Computed values

| Compound | System | Theory | Remark | Shortest bond from adsorbate Zr to surface N [Å] |
|---|---|---|---|---|
| ZrCl4 adsorbed on θ-TaN(0001) whose next N layer is fully replaced by NH | molecular adsorption, coverage 1.12 nm⁻² | rev-vdW-DF2 | an idealized termination | 2.31 |